First-principles data

transition-state theory on r2SCAN+rVV10 predicts that the reaction O-H* + InMe3 → O-InMe2* + CH4 (first ligand exchange) on dried amorphous SiO2, with strained, exposed Si and 1.4 free OH per nm² (1.45 nm² cell) (remark: this method missed its lab check on barriers; one patch of a glass that a learned potential made) has a log10 of the rate of crossing the barrier in s⁻¹ (from the gas at 1 Torr, per free site, 300 °C) of 4.0 and a log10 of the rate of crossing the barrier in s⁻¹ (from the gas at 1 Torr, per free site, 400 °C) of 3.5.